Task: estimate the RPBE ΔSCF on r2SCAN+rVV10 geometries result for a C atom (in C2H6N; bonded to 3 H and N; one of 2 alike) of the adsorbed product of the step Ta(NMe2)5 → Ta(NMe2)4* + NMe2* on clean (110) surface of tungsten (adsorption density 0.88 nm⁻²) (remark: its lab check passed, but had no case like this; the product may have lower forms).
Answer: core-level C 1s binding energy (from the Fermi level, calibrated to one measured line) 285.52 eV

Q: What does r2SCAN give for a Zn atom (bonded to 4 O at 1.92 to 1.98 Å) in amorphous indium gallium zinc oxide with an atomic ratio of In:Ga:Zn = 2:1:3 (non-defective cell, melt-quench realization 4) (remark: such values missed their lab check; a learned potential made the glass)?
A: The quadrupole coupling C_Q of ⁶⁷Zn is -18.8 MHz and the field-gradient asymmetry η is 0.32.

Task: estimate the HSE06 result for Pd on Mg's site in MgO [Fm-3m] (charge -1, spin 1/2, about D4h symmetry, nucleus: Mg with 6 O at 1.92 to 2.13 Å, 4.3 Å from the atom with the most spin, mean of 2 alike) (remark: the isotropic part lacks core polarization).
Answer: principal ²⁵Mg hyperfine value (smallest in size) 0.43 MHz, principal ²⁵Mg hyperfine value (middle in size) 0.50 MHz and principal ²⁵Mg hyperfine value (largest in size) 0.50 MHz

Q: What does HSE06 on r2SCAN geometries give for an In atom (with a share of the trapped electrons; neighbours O at 2.08, 2.25, 2.36 and 2.49 Å; nearest metal Zn at 2.76 Å; 1.8 Å from the defect) at an O vacancy with one H 4.4 Å away (charge -1; as H on metal; the missing O was bonded to 2 In and 2 Zn; the metals nearest to the vacant site are In at 1.8 Å, In at 2.0 Å, Zn at 2.2 Å, Zn at 3.2 Å and In at 3.5 Å) in a-In-Zn-O (cation ratio In:Zn = 2:1) (remark: such values missed their lab check, which had only other elements; a learned potential made the glass; the structure isn't a minimum in HSE06; it may ionize in a larger cell; metals trap two of the electrons, and in HSE06 such forms are almost never as stable as charge +1)?
A: The quadrupole coupling C_Q of ¹¹⁵In is -273 MHz and the field-gradient asymmetry η is 0.60.

Task: estimate the DD-PBE0 on HSE06 geometries result for a La dopant on a Zr site next to a N dopant on an O site in m-zirconium oxide (charge +3, spin 1/2, on the O site with 3 Zr at a mean 2.09 Å, about C1 symmetry, nucleus: O with 4 Zr at 2.11 to 2.29 Å, 2.56 Å from the atom with the most spin).
Answer: isotropic ¹⁷O hyperfine coupling a -9.21 MHz, axial ¹⁷O hyperfine coupling b (A∥ = a + 2b) -2.99 MHz, quadrupole coupling eQVzz/h of ¹⁷O -0.89 MHz and net spin on the atom (in its Voronoi cell) 0.017 electrons

Q: What does r2SCAN give for an O atom (bonded to 1 In and 2 Ga; 3.78 Å from the defect) at an O vacancy (charge 0; the missing O was bonded to 3 Ga; nearest metals Ga at 1.5 Å, Ga at 1.6 Å, Ga at 2.6 Å, Ga at 3.5 Å and Zn at 3.5 Å) in amorphous indium gallium zinc oxide with an atomic ratio of In:Ga:Zn = 1:4:1 (remark: such values missed their lab check; a learned potential made the glass)?
A: The quadrupole coupling C_Q of ¹⁷O is 5.03 MHz and the field-gradient asymmetry η is 0.56.

Task: estimate the r2SCAN+rVV10 result for HBr adsorbed on β-Si3N4(0001) carrying 6.0 Cl atoms and 6.0 NH groups per square nanometre (undissociated, 0.67 molecules/nm²).
Answer: deformation energy of the surface 0.00 eV, deformation energy of the adsorbate 0.00 eV, interaction energy of the deformed adsorbate and surface -0.16 eV, nonlocal dispersion term of the adsorption energy -0.09 eV, zero-point energy change on adsorption 0.02 eV and highest harmonic wavenumber of the adsorbate 2565 cm-1

Q: What does ωB97X-D3(BJ) give for gaseous SeCl(NEt2) (name: chloro(diethylamido)selenium)?
A: The Se-Cl distance is 2.209 Å, the Se-N distance is 1.780 Å and the Cl-Se-N angle is 102 degrees.

Task: estimate the HSE06 on r2SCAN geometries result for an H atom (of a hydroxyl; nearest O at 0.969 and 2.42 Å; its O has Ga at 1.90 Å (which has 4 O), Ga at 1.90 Å (4 O)) at interstitial H (charge +1; as a hydroxyl; nearest metals Ga at 2.5 Å, Ga at 2.5 Å, Ga at 2.8 Å, Zn at 3.1 Å and Zn at 3.3 Å) in a-Ga-Zn-O (cation ratio Ga:Zn = 5:1) (remark: such values missed their lab check, which had only other elements; a learned potential made the glass).
Answer: quadrupole coupling C_Q of ²H 0.285 MHz and field-gradient asymmetry η 0.09

Task: estimate the rev-vdW-DF2 result for Ni(CO)4 on Si-terminated NiSi2(111) with 5.2 preadsorbed CO per nm² (cell cross-section 1.15 nm^2) (remark: this method missed its lab check on clean surfaces).
Answer: adsorption energy (negative if bound) -0.50 eV and change in adsorption energy from the clean surface (positive if weaker) -0.12 eV

Task: estimate the r2SCAN result for an O atom (bonded to 2 Ga and 1 Zn; 3.33 Å from the defect) at an O vacancy (charge +2; the missing O was bonded to 1 In, 1 Ga and 1 Zn; nearest metals Ga at 2.2 Å, In at 2.5 Å, Zn at 2.6 Å, In at 3.1 Å and Ga at 3.5 Å) in amorphous indium gallium zinc oxide with an atomic ratio of In:Ga:Zn = 3:2:1 (remark: not checked against measurements; a learned potential made the glass; without the cell's charged background, about 0.2 eV higher per unit of positive charge; with the core hole its sign may differ).
Answer: initial-state O 1s binding-energy shift (relative to its element's mean in the defect-free film) 0.34 eV and initial-state O 1s binding-energy shift (relative to the same atom without the defect) 0.21 eV

Task: estimate the LAK + Landauer transport result for F at the Σ3 (111)[1-10] symmetric tilt grain boundary (coherent twin) in fcc Ir (substituting for Ir, 5.21 solute atoms per nm²) (remark: the same calculation in r2SCAN missed its lab check on pure metals' clean boundaries; may not be converged).
Answer: specific resistance added to the clean boundary's 0.632 fΩ m², specific resistance 0.731 fΩ m², mean electron reflection probability 57.6 % and Landauer conductance per area 0.7871 ×10¹⁵ S/m²

Task: estimate the rev-vdW-DF2 result for the band of the symmetric C-H stretch of CH3 bonded to Si (3 modes per cell) at the reacting site after the step SiMe3Cl → SiMe3* + Cl* on bare TiN(100) (supercell cross-section 1.2 nm²) (remark: such values missed their lab check in r2SCAN+rVV10; the product may have lower forms).
Answer: harmonic wavenumber (intensity-weighted mean) 2892 cm-1

Task: estimate the PBEsol on HSE06 geometries result for a Si vacancy (charge -1; spin moment 1 μB; 8.6 Å into the Si from the interface; nearest its centre are Si at 1.9 Å, Si at 2.0 Å and Si at 2.1 Å) in a stack of Si(110)–SiO2 interface (remark: atoms' shifts narrowly missed their lab check; one small model of the interface).
Answer: initial-state Si 2p binding-energy shift caused by the defect (mean over 4 atoms 3.8 Å from the defect's centre, the lower in value of 2 sorts there) -0.34 eV, initial-state Si 2p binding-energy shift caused by the defect (mean over 3 atoms 3.8 Å from the defect's centre, the higher in value of 2 sorts there) -0.29 eV, initial-state Si 2p binding-energy shift caused by the defect (one atom 3.9 Å from the defect's centre) -0.36 eV and initial-state Si 2p binding-energy shift caused by the defect (one atom 4.4 Å from the defect's centre) -0.25 eV

Task: estimate the DD-r2SCAN result for Zn on In's site in bixbyite In2O3 [Ia-3] (on the In site with 6 O neighbours at a mean 2.19 Å, net spin 1 μB at charge 0 and 0 μB at charge -1, in a metastable form at charge 0) (remark: the same atoms are lower as another defect; the host also self-traps holes; such values missed their lab check).
Answer: vertical emission energy if radiative (hole capture at charge -1) 0.57 eV and vertical photoionization energy (hole release from charge 0) 2.67 eV

Task: estimate the optB88-vdW//rev-vdW-DF2 result for Si2H6* → SiH3SiH2* + H* on CoSi2(111), Si-terminated, 1.8 PF3 nm⁻² precoverage (cell cross-section 1.12 nm^2) (remark: the same calculation in rev-vdW-DF2 missed its lab check on clean surfaces' barriers; the barrier may be far too high, as the top wasn't joined to the reactant; any barrier to entering the layer is left out; no saddle, as the path falls straight to the products).
Answer: energy of the proposed path's top relative to the gas-phase reactant -0.06 eV

Q: What does r2SCAN molecular dynamics give for the recoil ejection of Al(OH) from the surface of AlN(0001) terminated by OH on 75 % and H2O on 25 % of the top-layer Al atoms (1.00 nm² cell, 0 K, one simulation of a 12.62 eV kick along the outward normal to the whole Al(OH) unit, which is anchored by 3 Al-N bonds and whose Al sits 2.28 Å below the top atom) (remark: may be off, as the trajectory didn't conserve energy well)?
A: The gain in potential energy (at 7.32 fs) is 1.53 eV, the gain in potential energy (at 15.16 fs) is 4.27 eV, the gain in potential energy (at 24.03 fs) is 7.04 eV, the gain in potential energy (at 37.53 fs) is 9.57 eV, the gain in potential energy (at 58.53 fs) is 10.35 eV and the gain in potential energy (at 87.03 fs) is 10.74 eV.

Q: What does rev-vdW-DF2 on r2SCAN+rVV10 geometries give for the reaction Se-Se + H2 → Se-H + H-Se of one molecule with one Se-Se bond in vitreous As2Se3 (representative 2.36 Å Se–Se bond, attacked Se with 1 Se + 1 As neighbours, leaving Se with 1 Se + 1 As at 108° to the bond) (remark: the same calculation in r2SCAN+rVV10 missed its lab check on reaction energies; a learned potential made the glass)?
A: The reaction energy (from the free gas and the empty glass, negative if favourable) is 0.29 eV.

Task: estimate the r2SCAN+rVV10 result for the etch step *OH + *OH → *O + H2O(g) (H2O forming from OH and a neighbouring OH; once the site has reacted with 2 HF) on pristine rutile GeO2(110) (supercell cross-section 1.07 nm²) (remark: sensitive to the slab's thickness; the initial surface may have a lower form).
Answer: zero-point correction to the activation barrier -0.15 eV and zero-point correction to the reaction energy (to the separated products) -0.16 eV

Task: estimate the r2SCAN+rVV10 result for the reaction O-H* + O-SiH(NMe2)2* → (O)2SiH(NMe2)* + HNMe2 (later ligand exchange; following O-H* + SiH(NMe2)3 → O-SiH(NMe2)2* + HNMe2; the grafted Si is bonded to one O of the surface) on hydroxylated monoclinic HfO2 (-111) with terminal and bridging OH densities of 2.3 and 2.3 nm⁻² respectively (slab area 1.31 nm² per cell) (remark: not checked against measurements; other bonds change too).
Answer: reaction energy (to the separated products) 0.65 eV

Task: estimate the LC-ωPBE-D3(BJ)/SMD//B3LYP-D4 result for the wet-etch step in which aqueous F⁻ breaks the Ta-O bond of the Ta2O5 cluster model TaO(OH)2-OTaO(OH)2 (no added explicit water, 1 mol L⁻¹ etchant, pathway initiated by coordination of the incoming group at the metal) (remark: this method missed its lab check; the metal has fewer neighbors than in many solids, so may react far more easily than its film; the metal may hold too few waters; with so few waters the barrier may be far off; ωB97M-V's barriers on metals are below measured ones; forms with a further bridge, which can be much lower, were left out).
Answer: Gibbs energy barrier at 25 °C (largest rise from the reactants or any minimum reached first) 83.0 kJ/mol and log10 of the Eyring rate per bond in s⁻¹ (25 °C, 1 mol/L of etchant) -1.8

Task: estimate the HSE06 result for a F dopant on an O site next to a Be vacancy defect in wurtzite beryllia [P63mc] (lowest-energy structure taken separately for each charge) (remark: the spin is unsure; not checked against measurements).
Answer: lowest principal value of the elastic dipole (positive if it expands the crystal) (charge +1, Fermi level at the valence band top) 0.7 eV, middle principal value of the elastic dipole (positive if it expands the crystal) (charge +1, Fermi level at the valence band top) 3.5 eV and highest principal value of the elastic dipole (positive if it expands the crystal) (charge +1, Fermi level at the valence band top) 7.9 eV

Q: What does r2SCAN give for a substitutional As atom next to interstitial H in diamond-cubic germanium [Fd-3m] (at the measured lattice, charge 0, C3v symmetry, local vibrational mode: the highest of 2, mainly a stretch of Ge-H) (remark: the cell may be too small)?
A: The anharmonic fundamental wavenumber (along this mode alone) is 1680 cm-1, the anharmonic first-overtone wavenumber is 3273 cm-1, the anharmonic fundamental wavenumber (with D in place of H) is 1212 cm-1, the anharmonic H/D wavenumber ratio is 1.386 and the anharmonic change of the wavenumber (from the harmonic one) is -5.1 %.

Q: What does r2SCAN+rVV10 give for an isolated Al adatom on Al(111) with 0.25 ML of Ti substituted into the surface layer (remark: this method missed its lab check on metal adatoms; the added element's arrangement is assumed)?
A: The adsorption energy from the free atom (negative if bound) is -2.682 eV.

Q: What does DD-RSH-CAM give for a Sc dopant on a Zn site in cubic zinc(II) sulfide (remark: less sure for a partly filled d or f shell; this method missed its lab check)?
A: The transition level above valence band (+1/0) is 3.59 eV and the transition level below conduction band (+1/0) is 0.51 eV.
As measured, ZnS (phase not stated) has a defect level below the conduction band of 0.35 eV (for Sc, donor, Zn site) and a defect level below the conduction band of 0.35 eV (for Sc, donor, on Zn site).

Q: What does LC-ωPBE-D3(BJ)/SMD//B3LYP-D4 give for the hydrolytic cleavage in water of the silicon–bromine bond on a halogen-etched silicon surface modeled as a Si(SiH3)3–Br cluster (associative path, 1 extra explicit water, pure water) (remark: this method missed its lab check)?
A: The Gibbs energy of the reactant complex relative to the separated reactants (25 °C) is 25.7 kJ/mol, the Gibbs energy of the first transition state relative to the separated reactants (Si-O forms, 25 °C) is 28.3 kJ/mol, the Gibbs energy of the intermediate relative to the separated reactants (adduct, 25 °C) is 26.7 kJ/mol and the Gibbs energy of the product complex relative to the separated reactants (25 °C) is 29.8 kJ/mol.

Task: estimate the r2SCAN+rVV10 result for a Hf atom (bonded to 4 O, and to Ru of the surface) of intact adsorbed Hf(OiPr)4 on clean (0001) surface of ruthenium (adsorption density 0.63 nm⁻²).
Answer: shortest bond length Hf-O 1.93 Å, longest bond length Hf-O 2.12 Å, bond length Hf-Ru (to the surface) 2.57 Å and height above the adsorbate-free surface's top heavy atom 2.3 Å

Q: What does LDA give for Sr-doped, O-deficient Pca2_1 HfO2 with Sr on 3.12% of cation sites and O vacancies on 1.56% (charge-compensating) plus 1.56% (uncompensated) of the O sites (zero external stress, one Hf31SrO62 SQS supercell, one domain, index 1 for the long axis and 3 for the polar axis, pointing along P relative to fluorite) (remark: not checked against measurements)?
A: The elastic constant C44 is 90 GPa, the elastic constant C55 is 92 GPa and the elastic constant C66 is 126 GPa.

Task: estimate the rev-vdW-DF2 result for an ordered monolayer of the sulfonic acid C12H26O3S (R-SO3H → RSO3* + H*, R = dodecyl, H* on a surface anion) on bare tetragonal SrTiO3(001), SrO-ended (remark: not checked against measurements; a small difference, which magnifies errors).
Answer: reaction energy per added molecule (on going from 2.20 to 3.30 per nm², negative if favourable) -3.6 eV and reaction energy per added molecule (on going from 3.30 to 4.95 per nm², negative if favourable) -2.8 eV

Q: What does HSE06 give for interstitial O at the interfaces of SiO2 with both polar surfaces of 4H-SiC (0.4 Å into the amorphous SiO2 from interface 2, the C face, (000-1), of 4H-SiC against SiO2, bonded to 1 C + 1 Si at charge +1, bonded to 3 Si at charge -2) (remark: one site in one model)?
A: The net spin moment (charge state +1) is 1 μB, the length of the O atom's shortest bond, to C (charge state +1) is 1.321 Å, the intrinsic atomic orbital (IAO) charge of the O atom (charge state +1) is -0.49 e and the largest Hirshfeld spin of one atom, on O (charge state +1) is 0.23 μB.

Task: estimate the ωB97M-V/C-PCM//B3LYP-D4 result for Si-N bond breaking by H3PO4(aq) in SiBN modeled as a SiF3-NHBH2 cluster (3 extra explicit H2O, [etchant] = 1 M, associative pathway) (remark: this method missed its lab check; the change with temperature is unreliable; ωB97M-V's Si-N barriers are far below those from measured etch rates).
Answer: log10 of the Eyring rate per bond in s⁻¹ (80 °C, 1 mol/L of etchant) 0.6 and log10 of the Eyring rate per bond in s⁻¹ (160 °C, 1 mol/L of etchant) 0.9

Task: estimate the r2SCAN+rVV10 result for Ca-Nb co-doped h-BN-like GaN (33.3% Ca, 16.7% Nb of cation sites), constrained to be planar (zero external stress, random alloy modelled by one Ga24Ca16Nb8N48 SQS).
Answer: effective coordination number of N 3.7 and mean bond length of N 2.066 Å